DFT results

LiNpSeS in R3m | r²SCAN | other spins edge below the valence band top: 1.91 eV | other spins edge above the conduction band bottom: 0.61 eV
Rb₄Y₃USe₈ in R-3m, rhombohedral | r2SCAN+rVV10 | other spins edge below the valence band top: 2.08 eV | other spins edge above the conduction band bottom: 0.12 eV
Cs₂KMnF₆ in I4/mmm, tetragonal | r2SCAN+U | other spins edge below the valence band top: 2.10 eV | other spins edge above the conduction band bottom: 2.06 eV
Na₃GdCl₆ in R3, rhombohedral | r2SCAN+rVV10 | other spins edge below the valence band top: 0.13 eV | other spins edge above the conduction band bottom: 1.22 eV
C16H24CoN2O14S2 in P-1 | r2SCAN+rVV10 | other spins edge below the valence band top: 0.59 eV | other spins edge above the conduction band bottom: 0.00 eV
barium gadolinium tantalate in C2/m, monoclinic | r²SCAN | other spins edge below the valence band top: 0.17 eV | other spins edge above the conduction band bottom: 0.23 eV
Li₂CrTc₃O₈ in R3m, rhombohedral | r2SCAN+U | other spins edge below the valence band top: 0.62 eV | other spins edge above the conduction band bottom: 0.40 eV
Ba2Np2O7 in Imma | r2SCAN+U | other spins edge below the valence band top: 1.42 eV | other spins edge above the conduction band bottom: 0.72 eV
K₃Ac₃PaS₈ in R-3m, rhombohedral | r2SCAN+rVV10 | other spins edge below the valence band top: 2.40 eV | other spins edge above the conduction band bottom: 0.08 eV
chromium niobate in Pbcn, orthorhombic | r2SCAN+U | other spins edge below the valence band top: 1.23 eV | other spins edge above the conduction band bottom: 0.20 eV
C12H24CuN10O8 in P-1 | r2SCAN+rVV10 | other spins edge below the valence band top: 0.15 eV | other spins edge above the conduction band bottom: 0.79 eV
K2Ac2US6 in C2/m | r2SCAN+rVV10 | other spins edge below the valence band top: 1.48 eV | other spins edge above the conduction band bottom: 0.71 eV
BaSc(BO3)2 in C2/c | r²SCAN | other spins edge below the valence band top: 0.26 eV | other spins edge above the conduction band bottom: 5.21 eV
C10H18Cl4CoN2O2 in P-1 | r2SCAN+rVV10 | other spins edge below the valence band top: 0.77 eV | other spins edge above the conduction band bottom: 1.16 eV
CrAm₂SbO₇ in Imma, orthorhombic | r2SCAN+U | other spins edge below the valence band top: 0.91 eV | other spins edge above the conduction band bottom: 1.06 eV
C₁₀H₁₄MnO₁₂ in C2/c, monoclinic | r2SCAN+U+rVV10 | other spins edge below the valence band top: 0.52 eV | other spins edge above the conduction band bottom: 0.00 eV